DFT results

Calculations on the (010) surface of La5NiTe2 (Pbam) (6.3 Å film) with LDA yield a density of states within about 0.2 eV of the Fermi level of 1.301 states/eV per atom.

Calculations on Rb2KCoH6 (Fm-3m) with PBEsol yield a volume of 14.3 Å³ per atom.

With r2SCAN+rVV10, we obtain for a neutral Pd-on-Cl antisite (Pd_Cl) in a sheet of palladous chloride (PdCl₂) (36-site supercell) a net spin moment of the cell of 1 μB and a largest spin moment on one atom of 0.346 μB.

With PBEsol, we obtain for monoclinic TaNb₆Mo₂ (C2/m, No. 12) a lowest optical phonon at the zone centre (negative if imaginary) of 68.35 cm⁻¹.

Calculations on a neutral vacancy on the Ag sublattice (V_Ag) (5-fold site) in tetragonal La₂Ag₃InAl₄ (P-4m2, No. 115) (pure-element reservoirs, 30-atom supercell) with TM (remark: doubtful: it includes the strain energy of another functional's geometry) yield a formation energy of 0.81 eV.

With mBEEF, we obtain for Y8SnSb3Te4 (R-3m) a density of states within about 0.4 eV of the Fermi level of 0.336 states/eV per atom.

Calculations on BeHg3TeS3 (R3m) with PBEsol yield a formation energy of -0.31 eV per atom.

Calculations on the (100) surface of RaPo3 (P4/mbm) (16.5 Å film) with r2SCAN yield an ionization energy of 4.86 eV.

Calculations on a (110) film of TaNiGa (thickness ≈ 12 Å, In substituted for the outermost Ga) with HSE06 yield a work function of 4.17 eV.

Calculations on the (100) surface plane of tetragonal TaNb₄Ge₃ (I4/mcm, No. 140) (thickness t = 10.1 Å) with r2SCAN+D3(BJ) yield a work function of 4.28 eV.

Calculations on substitutional Al on the Mg site (Al_Mg) (site 4 of 5) in tetragonal Mg₁₂In₃Ga (P4/mmm, No. 123) (1 of 48 replaced) with HSE06 yield a substitution energy of 0.26 eV.

Calculations on Bi substituting for P in CdSnPAs (P1) (1 in 10) with PBEsol yield a substitution energy of 0.69 eV.